Computed values

Compound, Space group, System, Theory, Remark, Result
monoclinic hafnium oxide, -, "carbon–zirconium defect pair (C_O–Zr_Hf), charge +3, spin 1/2, on the O site with 3 Hf at a mean 2.08 Å, about C1 symmetry, nucleus: Hf with 6 O at 2.06 to 2.19 Å and 1 C at 2.31 Å, 2.31 Å from the atom with the most spin", r²SCAN on HSE06 geometries, -, integrated spin magnetization in the atom's Voronoi volume 0.090 electrons
reaction Ti(N(CH3)2)3(Cp)* → Ti(N(CH3)2)3* + (Cp)* on Si-terminated C54-TiSi2(111) precovered with 3.3 N(CH3)2 per nm², -, 1.82 nm² cell, rev-vdW-DF2, this method missed its lab check on clean surfaces' barriers; it binds differently on the clean surface, "E_TS(covered) − E_TS(clean), both relative to the gas phase 1.78 eV"
(101) surface of α-cristobalite SiO2 with 4.9 Q³ silanols/nm², -, "band of the O-H stretch of hydrogen-bonded OH bonded to Hf and Si (one mode per cell) at the reacting site before the step O-HfCl3* + O → O-HfOCl2* + Cl (earlier: HfCl4 binds at O-H and loses Cl as HCl), 1.6 nm² cell", r²SCAN+rVV10, -, average bond length for the stretching mode 0.978 angstrom; Cartesian spring constant between the bonded atoms along the internuclear axis 42.9 eV/Å²; H-bond length d(H···O) 2.15 angstrom
W(110)/monoclinic HfO2(010)/W(110) stack, -, Hf atom (bonded to 5 O at 2.08 to 2.17 Å and 1 W at 3.18 Å; 4.3 Å from the defect's centre; 3.0 Å into the monoclinic HfO2(010) from the electrode's outer plane) at C on O's site (1.4 Å outside the electrode's outer plane) in a stack, r²SCAN ΔSCF, "atoms' shifts narrowly missed their lab check; one small model of the interface; atoms move off their sites; without the defect, a final state screened by an electron from the metal, up to 1 eV under the poorly screened one; a final state screened by an electron from the metal, up to 1 eV under the poorly screened one; the frozen core made Hf's shifts 21% too large in test molecules", Hf 4f CLS vs. the same atom with the defect absent -0.10 eV
"AlN(10-10), with one OH on each top Al and one H on each top N", -, "C atom (in C8H25HfN4; bonded to 3 H and N; one of 8 alike) of reacted Hf(NMe2)4 (split into C6H18HfN3 (on O) and C2H7N (with H from the slab, with no bond to the surface)), coverage 1.08 per nm²", HSE06 ΔSCF on r²SCAN+rVV10 geometries, "not checked against measurements; the surface is metastable, as it has a lower form; other products may be lower", "C 1s CLS referenced to C bonded to 3 H and N in free Hf(NMe2)4, average of 8 like atoms -1.03 eV"
reaction CH3OH* → CH2OH* + H* on Ru(0001) precovered with 0.6 p-cymene per nm², -, "1.59 nm² cell, cymene: p-cymene", rev-vdW-DF2, this method missed its lab check on clean surfaces' barriers; any barrier to entering the layer is left out, apparent activation energy relative to the gas-phase reactant -0.01 eV
HZO (HfZrO4), P2_1, "palladium substituting for zirconium, an ordered alloy", DD-RSH-CAM, less sure for a partly filled d or f shell, ε(2−/3−) − E_v 4.60 eV; E_c − ε(2−/3−) 2.12 eV; ε(3−/4−) − E_v 5.32 eV; E_c − ε(3−/4−) 1.40 eV
β-silicon carbide, -, "aluminum–aluminum defect pair (Al_Si–Al_Si), 3C polytype, charge -1, spin 1/2, about C2v symmetry, nucleus: Al with 4 C at 1.96 to 2.01 Å, part of the defect, 2.01 Å from the atom with the most spin, mean of 2 alike", DD-PBE0 on HSE06 geometries, the isotropic part lacks core polarization, isotropic ²⁷Al HFCC -24.8 MHz; axial part b of the aluminum-27 hyperfine interaction (A∥ = A_iso + 2b) 8.65 MHz